Q: What does DFT-r2SCAN give for ScPd₂In₇ [I4/mmm]?
A: The cell volume per atom is 22.1 Å³ per atom.

Q: What does DFT-r2SCAN give for Sn6SSe5 [C2/m]?
A: The cell volume per atom is 26.8 Å³ per atom.

Q: What does DFT-r2SCAN give for Mn₁₀B₄GaGe [I422]?
A: The cell volume per atom is 10.8 Å³ per atom.

Q: What does DFT-r2SCAN give for Sr₃MnN₃ [P6₃/m] (remark: doubtful)?
A: The cell volume per atom is 19.0 Å³ per atom.

Q: What does r2SCAN+D3(BJ) give for KIrS₂ [R3̄m]?
A: The cell volume per atom is 19.6 Å³ per atom.

Q: What does DFT-PBEsol give for Ti2Ta2N3 [Fmmm]?
A: The cell volume per atom is 11.1 Å³ per atom.

Task: estimate the DFT-r2SCAN result for Rb₂NbBr₂I₄ [C2/m].
Answer: cell volume per atom 39.3 Å³ per atom

Task: estimate the DFT-r2SCAN result for Sc6Bi2SbSe3 [C2/m].
Answer: cell volume per atom 23.3 Å³ per atom

Q: What does SevenNet-l3i5 (machine-learned potential) give for Ag2Ga3Sn3 [C222]?
A: The cell volume per atom is 22.3 Å³ per atom.

Task: estimate the N12 result for Na5SbO5 [C2/m].
Answer: cell volume per atom 12.9 Å³ per atom

Task: estimate the rev-vdW-DF2 result for Zr2Ti2SeS7 [Cm].
Answer: cell volume per atom 21.1 Å³ per atom

Q: What does PET-OMat-S+D3(BJ) (machine-learned potential) give for Ba2Sr2CuAgSb2 [P-4m2]?
A: The cell volume per atom is 32.0 Å³ per atom.

Task: estimate the DFT-r2SCAN result for Cu₂SnSeTe₂ [Cmc2₁].
Answer: cell volume per atom 26.9 Å³ per atom

Task: estimate the DFT-r2SCAN result for PtIn₄Ga [P4/mmm].
Answer: cell volume per atom 23.1 Å³ per atom

Q: What does DFT-PBEsol give for Co₃GaIn₃ [R3̄m]?
A: The cell volume per atom is 15.5 Å³ per atom.

Q: What does DFT-r2SCAN give for Nb₂Ru₄LiIn [P4/mmm]?
A: The cell volume per atom is 15.1 Å³ per atom.